Simulation summary

Calculations on perovskite ScVO3 with r2SCAN+rVV10 yield a computed VBM–CBM gap of 0.3 eV.
With optB88-vdW, we obtain for the (001) surface of Sr3Au2Sn2 (C2/m) (22.7 Å film) (remark: doubtful: it includes the strain energy of another functional's geometry) a surface energy per unit area of 0.7 J m-2.
With PBEsol, we obtain for Co(Ni) in YNi4In (No. 216) (1 of 16 replaced) a mean density of states in a window of roughly ±0.4 eV centred on EF of 0.842 states/eV per atom, a DOS spin polarization near EF of -4.68 % and a maximum site-projected spin moment of 0.409 μB.
With r2SCAN, we obtain for V(Ba)[0] in Na3Ba3PBi2 (No. 157) (27-site supercell, all Δμ = 0 relative to the elemental phases) an E_f of 3.9 eV.